Calculated properties

Calculations on a Ga atom (bonded to 4 O; 3.03 Å from the defect) at interstitial H (charge +1; as a hydroxyl; nearest metals Ga at 2.3 Å, Ga at 2.4 Å, In at 2.6 Å, Ga at 3.0 Å and Ga at 3.0 Å) in a-InGaZnO4 (cooling rate 3 K/ps) with LAK on r2SCAN geometries (remark: such values missed their lab check; a learned potential made the glass) yield a quadrupole coupling C_Q of ⁷¹Ga of -11.8 MHz.